Calculated properties

At the rev-vdW-DF2 level, the breakup of surface-bound HCOOH into adsorbed HCO and OH fragments on the (211) face of rhodium already carrying 2.8 CH2CHCH2 per square nanometer (1.07 nm² cell) (remark: this method missed its lab check on clean surfaces' barriers; the layer rearranges into a higher form than its reference, and a lower one may exist) shows an activation barrier from the adsorbed reactant of 0.53 eV and an energy of the transition state less that on the clean surface, both relative to the gas of 0.29 eV.